First-principles data

Crystal  Symmetry  Case  Functional  Remark  Result  observed
W-Mo compound W$_{3}$Mo  R$\bar{3}$m, rhombohedral  (0001) surface plane, 4.6 Å film  DFT (r2SCAN)  doubtful  electronic density of states near the Fermi level (within about 0.2 eV) 0.592 states/eV per atom  -
(0001)-oriented beta-N$_{4}$Sn$_{3}$ surface  -  6.9 Å film  BLYP  doubtful: it includes the strain energy of another functional's geometry  surface energy 1.35 J/m^2  -
rocksalt NSc  -  -  DFT (r2SCAN)  -  ΔH$_{f}$ -2.20 eV per atom  formation enthalpy = -68 kcal/mol (298 K)
GeIn$_{2}$O$_{7}$Si  Cm, monoclinic  -  PBE+D3(BJ)  -  theoretical largest energy gap near the Fermi level 2.253 eV; theoretical occupied-unoccupied gap 2.253 eV  -
PbGe (lead germanide)  P3m1, trigonal  (11$\bar{2}$0) surface plane, 7.8 Å film  AM05  doubtful: it includes the strain energy of another functional's geometry  surface energy 0.35 J/m^2  -
MoSTe  R3m  sheet, 4 layers  PET-OMat-S+D3(BJ) (machine-learned potential)  -  cleaving energy 0.70 J/m^2  -
Cu-Al compound CuAl$_{6}$  C2/m, monoclinic  (100) surface plane, 16.8 Å film  DFT (PBE)  -  work function Φ 4.18 eV  -
CoNi$_{2}$S$_{4}$ (cobalt nickel sulfide)  I4$_{1}$/amd, tetragonal  neutral nickel on the cobalt site, 28-atom cell, from the pure elements  MACE-MPA-0 (machine-learned potential)  -  defect formation energy 0.07 eV  -
Hf$_{2}$ZrNb$_{2}$S$_{10}$ (hafnium zirconium niobium sulfide)  -  substitutional antimony on the sulfur site (site 6 of 10) in a sheet, 10% Sb  DFT (PBEsol)  doubtful  work function Φ 5.40 eV  -
NbO$_{8}$TaVW  Imm2, orthorhombic  -  DFT (PBE)  doubtful: it includes the strain energy of another functional's geometry  ΔH$_{f}$ -2.37 eV per atom  -
(11$\bar{2}$0)-oriented STeZn$_{2}$ surface  P3m1, trigonal  8.1 Å film  PBEsol+D3(BJ)  doubtful: it includes the strain energy of another functional's geometry  surface energy 0.47 J/m^2  -
Li4Ta3NbO12  R3  -  MACE-MPA-0 (machine-learned potential)  -  ΔH$_{f}$ -2.82 eV per atom  -
GeSi$_{2}$Sn  P$\bar{6}$m2, hexagonal  neutral silicon vacancy defect (next to 4 Si), 32-atom cell, from the pure elements  DFT (PBE)  doubtful: it includes the strain energy of another functional's geometry  defect formation energy 2.55 eV  -
Ti5SiN8  I-4  Al substituting for Ti (site 1 of 2), 1 in 10  DFT (r2SCAN)  -  total spin magnetic moment of the cell 0.952 μB; largest on-site spin moment 0.063 μB  -
YLiSi  P-62m  (10-10) surface, 12.0 Å film  optB88-vdW  doubtful  electronic density of states near the Fermi level (within about 0.2 eV) 0.088 states/eV per atom  -
Hf2TiS6  -  neutral Hf-on-Ti antisite in a sheet, 36-atom cell  revPBE  -  ionisation energy 6.04 eV  -
Mn  Fm-3m  (111) surface, 10.1 Å film  revPBE  doubtful  work function Φ 4.95 eV  Mn (I-43m): work function = 3.9 eV (polycrystal, preferred literature value)
(100)-oriented tetragonal rutile O$_{2}$V surface  -  6.8 Å film  DFT (LDA)  -  electronic density of states near the Fermi level (within about 0.2 eV) 0.851 states/eV per atom  -
IrTe$_{2}$ (iridium telluride)  Pa$\bar{3}$, cubic  (001) surface plane, 6.5 Å film  PET-MAD-S 1.6 (machine-learned potential)  -  surface energy 0.36 J/m^2  -
Hf$_{2}$S$_{3}$Te$_{3}$  -  neutral tellurium vacancy defect (next to 1 S) in a sheet, 32-atom cell, from the pure elements  DFT (r2SCAN)  doubtful: it includes the strain energy of another functional's geometry  defect formation energy -0.27 eV  -
Hf-Ru-Ni compound Hf$_{2}$RuNi  Fm$\bar{3}$m, cubic  (110) surface plane, 4.5 Å film  DFT (PBE)  -  electronic density of states near the Fermi level (within about 0.2 eV) 0.786 states/eV per atom  -
GeSi$_{8}$Sn  R3m, rhombohedral  substitutional bismuth on the tin site, 1 in 4  PET-OMat-S (machine-learned potential)  -  substitutional energy 1.04 eV  -
Al$_{2}$InGaO$_{6}$ (aluminum indium gallium oxide)  R3, rhombohedral  -  DFT (PBEsol)  -  Debye temperature Θ$_{D}$ from the average sound velocity 677.0 K  -
Nb-Co compound NbCo$_{2}$  Fd$\bar{3}$m, cubic  -  RPBE  -  electronic density of states near the Fermi level (within about 0.4 eV) 1.507 states/eV per atom  -